Calculated properties

Mo4Se2STe5 (Cm)
functional: r2SCAN+rVV10
V/N: 23.5 Å3/atom

Sc4CS3 (Cmmm)
functional: LDA
V/N: 15.6 Å3/atom

Sc$_{5}$Sb$_{3}$PSe (Cm)
functional: PET-OMat-S (machine-learned potential)
V/N: 23.2 Å3/atom

K2SBr5Cl (I4mm)
functional: r2SCAN
V/N: 29.9 Å3/atom

BiSrBa (P4/nmm)
functional: HSE06
V/N: 42.9 Å3/atom

Sr2CuPAs (Cmc21)
functional: SevenNet-0 (machine-learned potential)
V/N: 26.5 Å3/atom

In$_{5}$NP$_{3}$As (R3m)
functional: PET-OMat-S (machine-learned potential)
V/N: 24.9 Å3/atom

Cd$_{4}$BeSe$_{5}$ (I$\bar{4}$)
functional: r2SCAN
V/N: 26.0 Å3/atom